Simulation summary

Calculations on monoclinic Cs$_2$CdI$_4$ in P2$_1$/m with r2SCAN and r2SCAN+rVV10 yield a static relative permittivity of 8.